| crystal | symmetry | theory | E − E_rutile [meV atom⁻¹] |
|---|---|---|---|
| germania | I4_1/amd, tetragonal | r²SCAN | 83.06 |
| silicon dioxide | I4_1/amd, tetragonal | AM05 | 56.16 |